Computed values

a-InGaZnO₄ cooled at a rate of 270 × 10¹² K/s, Ga atom (neighbours O at 1.84, 1.85 and 1.87 Å; H at 1.65 Å; nearest metal Zn at 3.17 Å; 1.65 Å from the defect) at an O vacancy holding two H (charge +2; as one H on metal and a hydroxyl; the missing O was bonded to 1 In, 1 Ga and 2 Zn; nearest metals Ga at 1.8 Å, In at 2.1 Å, Zn at 2.4 Å, Zn at 2.5 Å and In at 3.5 Å)
functional: LAK on r2SCAN geometries
remark: such values missed their lab check; a learned potential made the glass; the sign means little, as η is near 1
NQCC C_Q for Ga-71: 10.0 MHz
quadrupolar asymmetry parameter ηQ: 0.93